AM05 predicts that WAl3 (space group #123) has a theoretical band gap of 0.00 eV.